A pair made of a substitutional silicon dopant and a substitutional nitrogen dopant (Si_C–N_C) in cubic diamond (carbon) (charge 0, spin 1/2, about Cs symmetry, nucleus: C with 4 C at 1.53 to 1.55 Å, 2.35 Å from the atom with the most spin) was studied in hybrid DFT (HSE06), where its ¹³C hyperfine tensor eigenvalue with the smallest absolute value equals 23.9 MHz, its middle principal component of the carbon-13 HFC tensor (ordered by magnitude) equals 24.4 MHz, its ¹³C hyperfine principal value Azz (largest in magnitude) equals 31.1 MHz and its core-polarization correction to the ¹³C Fermi-contact hyperfine coupling equals -1.57 MHz.

Within hybrid DFT (HSE06), a pair made of a silicon vacancy and substitutional phosphorus on the silicon site (V_Si–P_Si) in β-silicon carbide (3C polytype, charge -1, spin 1, about Cs symmetry, nucleus: C with 3 Si at 1.82 to 1.83 Å, with the most spin, mean of 2 alike) is found to have a ¹³C hyperfine tensor eigenvalue with the smallest absolute value of 42.8 MHz, a middle principal component of the carbon-13 HFC tensor (ordered by magnitude) of 43.5 MHz, a ¹³C hyperfine principal value Azz (largest in magnitude) of 115 MHz and a core-polarization correction to the ¹³C Fermi-contact hyperfine coupling of -27.1 MHz.